{"formula": "rock salt LiBr", "case": "(001) slab, d_slab = 8.1 Å", "xc": "revPBE+D3(BJ)", "surface formation energy [J m-2]": 0.44}
{"formula": "PdCo₄Fe", "sg": "Cm, no. 8", "xc": "DFT-PBEsol", "density [g/cm3]": 9.732, "⟨dNN⟩ [Å]": 2.445, "lattice parameter a [Å]": 9.277, "unit cell dimension b [Å]": 2.543, "c [Å]": 5.967, "interaxial angle β in the conventional cell [degrees]": 105.2}
{"formula": "W₃ReS₆Se₂", "sg": "P3m1, no. 156", "xc": "LAK", "net magnetic moment μ [μB per atom]": 0.08}
{"formula": "SnSiO₄", "sg": "C222₁, no. 20", "case": "neutral hydrogen interstitial (Hᵢ), 24 atoms/cell", "xc": "DFT-PBEsol", "net spin magnetic moment per cell [μB]": 1, "largest local magnetic moment (spin contribution) [μB]": 0.776}
{"formula": "Mn3ReNi8In4", "sg": "Pm-3m", "xc": "SevenNet-l3i5 (machine-learned potential)", "E_form [eV/atom]": -0.01}
{"formula": "1T-PtSe2", "sg": "P-3m1", "case": "sheet, 3 layers", "xc": "PBE+D3(BJ)", "cleavage energy Ecl [J m-2]": 0.73}
{"formula": "Al3B2P2As3", "sg": "R3m", "case": "C substituting for P (next to 1 B), 1 in 6", "xc": "DFT-PBE", "ΔE_sub [eV]": 1.04}
{"formula": "Ta2WMoS8", "sg": "Pmm2", "case": "Cl substituting for S (next to 1 Mo and 2 Ta), 12.5% Cl", "xc": "DFT-r2SCAN", "density of states within about 0.4 eV of the Fermi energy [states/eV per atom]": 0.214}
{"formula": "Heusler LiAg2Sn", "sg": "Fm-3m", "case": "(110) surface, 9.3 Å film", "xc": "optB86b-vdW", "vacuum work function [eV]": 4.27}
{"formula": "AlBi₂ScO₆", "sg": "R3, no. 146", "case": "neutral lithium interstitial (Liᵢ), 40-atom cell, μi = μi(pure element)", "xc": "vdW-DF-cx", "remark": "doubtful: it includes the strain energy of another functional's geometry", "E_f [eV]": 1.37}
{"formula": "SnGe2O6", "sg": "C2/c", "xc": "MACE-MPA-0 (machine-learned potential)", "volume [Å3/atom]": 13.9}
{"formula": "InAgSe₂", "sg": "P4/nmm, no. 129", "case": "(100) slab, d_slab = 5.9 Å", "xc": "PBEsol+D3(BJ)", "vacuum work function [eV]": 4.79}